r2SCAN run on Zn2SnO4 (P4122) with Si on 25% of the Sn sites (3.1×10²¹ cm⁻³), periodic array of neutral dopants, at the undoped r2SCAN lattice, site symmetry 2 (remark: not checked against measurements) finished: ⟨dNN⟩ around Si = 1.851 Å, min. NN distance of Si = 1.795 Å, longest bond distance from Si to its first coordination shell = 1.910 Å, displacement of the Si atom from its ideal lattice site = 0.05 Å, average bond length of the replaced host atom before doping = 2.076 Å
LDA run on SnSe2-supported SnSSe layer (Se-Sn-S bottom to top) under the AbC AbC → AbC BcA sliding transition, stacking sequence read from the bottom up, capital letters denote anions, lattice-matched by strain (remark: not checked against measurements) finished: unit-cell parameter = 3.732 Å, change in the electrostatic potential offset (upper vacuum plateau minus lower) = 3.8 mV, 2D ferroelectric polarization (half the magnitude of the out-of-plane dipole change per area on switching) = 0.017 pC/m, Eb for sliding from AbC AbC stacking = 44.67 meV per unit cell, ΔEb/A for sliding out of AbC AbC stacking = 3.702 meV Å⁻², sliding barrier out of AbC BcA stacking = 4.93 meV per unit cell
r2SCAN run on Al2O3 (aluminium oxide) [#167], cleavage fracture on a (01-12) plane decorated with Sc_Al substitutional defects, corundum-type structure, 2.05 Sc per nm² or 1 per 2 primitive cells of the plane, neutral cell, cut between atomic planes 1.35 Å apart, with O outermost on both sides (remark: not checked against measurements) finished: change in rigid work of separation per Sc atom relative to the pure crystal = -0.88 eV, theoretical cohesive strength for rigid-block separation = 40.4 GPa, relative change in cohesive strength (peak traction) vs. the pure crystal = -6.2 %
r2SCAN run on monoclinic zirconium oxide, Nb_Zr–Si_Zr center, lowest formation energy configuration for each q (remark: its two charges lie on unlike sites or axes; not checked against measurements) finished: (−/0) acceptor level above the valence band = 3.73 eV, pressure derivative of the (0/-1) level position above the valence-band maximum = 21 meV/GPa, pressure coefficient of the (0/-1) transition level relative to the conduction band, as depth below the CBM = -20 meV/GPa
RPBE//rev-vdW-DF2 run on O abstraction from HCOOH* forming CHOH* and O* on Mo(110) functionalized with 2.3 acac per nm², 1.75 nm² cell, acac: acetylacetonate (remark: the layer has a lower arrangement that the search missed; the reactant is unbound in this method, so this means little; the top lies below the separated reactants or products) finished: forward activation barrier from the adsorbed reactant = -0.03 eV
RPBE//r2SCAN+rVV10 run on fluorinated wurtzite ZnO(10-10) slab with 11.9 F per nm² of surface, etch step *ZnF + HF(g) → *ZnF-F + H (on 1 O), where F is shared with Zn and Zn (HF splitting its H-F bond), initial-state d(Zn–O) = 1.88, 1.93, 1.99 Å, d(Zn–F) = 2.05 Å, 1.34 nm² surface cell (remark: not checked against measurements; a higher saddle may lie on the way; the saddle covers only a later part of the step; the surface is metastable, as it has a lower form) finished: Ea from the start of the path = 0.14 eV, E(TS) − E(separated reactants) = -0.27 eV, Ea,overall (largest value of later-state energy minus earlier-state energy) = 0.30 eV
HSE06 run on O interstitial in amorphous Ga-Zn-O (Ga:Zn = 1:1), site that relaxes to a peroxide ion in charge state 0, with one O bonded to two Ga at 1.92 and 1.93 Å and the second O to two Zn at 2.04 and 2.13 Å, EF = E_CBM, μ referenced to ½O2 (remark: a learned potential made the glass; not checked against measurements, and a related check on crystals missed; a single hole may be bound too weakly; one site in one model; may include the glass's own relaxation; a lower form of another sort isn't counted) finished: formation energy in charge state -1 = 0.22 eV
PBEsol run on α-cristobalite SiO2(101) with a single-silanol density of 4.9 nm⁻², band of the rock of CH3 bonded to Si (mixed with the antisymmetric Si-C stretch of CH3 bonded to Si; motion of the slab's own bonds; the 3rd highest in wavenumber of 3 such; 2 modes per cell) at the reacting site before the step O-SiMe3* + SiH2(NEt2)2 → O-SiH2(NEt2)* + SiMe3(NEt2) (earlier: SiMe3(NMe2) binds at O-H and loses NMe2 as HNMe2), 1.6 nm² supercell (remark: not checked against measurements; less sure, as it couples to atoms that were held) finished: IR intensity per cell with the field normal to the surface = 0.1 km/mol